With r²SCAN, we obtain for the Ni<sub>Co</sub> defect (next to 4 Si) in tetragonal Y<sub>2</sub>Co<sub>4</sub>Si<sub>3</sub>P (P4mm) (on 1 of 16 sublattice sites) (remark: doubtful) a total spin magnetic moment of the cell of 7.425 μ_B.

With SOGGA, we obtain for HgN2 (C2/m) (remark: doubtful) a lowest optical phonon frequency at Γ (imaginary shown as negative) of -38.47 1/cm.

Calculations on a 2D form of monoclinic CdHgTe<sub>2</sub> (P2<sub>1</sub>/c) (2-layer-thick film) with HSE12 yield a calculated band-gap energy of 1.76 eV.

With rVV10, we obtain for a (0001) surface slab of Ba<sub>2</sub>NiF<sub>6</sub> (thickness: approx. 9 Å, indexing: ordered cell, substitution: Sr for outermost Ba) an ionisation energy of 4.93 eV.

With HSE06, we obtain for a neutral Pb vacancy in PbCd2Te3 (Pmn21) (24-atom cell, from the pure elements) (remark: doubtful: it includes the strain energy of another functional's geometry) an E<sub>f</sub> of 2.24 eV.

With r²SCAN+rVV10, we obtain for the Nb<sub>Zr</sub> defect in rhombohedral Tl<sub>2</sub>ZrBr<sub>6</sub> (R-3) (on 1 of 4 sublattice sites) a total spin magnetic moment of the cell of 1 μ_B and a largest atomic spin magnetic moment of 0.788 μ_B.

Calculations on orthorhombic BaSrCa<sub>2</sub>Sb<sub>2</sub>O (Imm2) with MACE-MPA-0 (machine-learned potential) yield a modulus of rigidity (Hill average) of 22.68 GPa, a polycrystalline Young's modulus (Hill) of 56.57 GPa, a highest Γ-point phonon frequency of the simulation cell of 279.0 1/cm, a mixing enthalpy with respect to I4mm BaSr<sub>3</sub>Sb<sub>2</sub>O and I4mm BaCa<sub>3</sub>Sb<sub>2</sub>O of 30.97 meV/atom, a polycrystalline Poisson's ratio ν (Hill average) of 0.247 and a polycrystalline P-wave velocity of 3.888 km/s.

With LDA, we obtain for orthorhombic CSi<sub>3</sub> (Cmme) an electronic density of states near the Fermi level (within about 0.4 eV) of 0.145 states/eV per atom.